1. m-HfO2, N-on-O substitution paired with a Ti-on-Hf substitution, charge +2, spin 1/2, on the O site with 3 Hf at a mean 2.08 Å, about C1 symmetry, nucleus: O with 3 Hf at 2.04 to 2.12 Å, 2.8 Å from the atom with the most spin: r2SCAN on HSE06 geometries electric quadrupole interaction constant eQV_zz/h of O-17 -0.76 MHz, net spin within the atom's Voronoi cell 0.019 electrons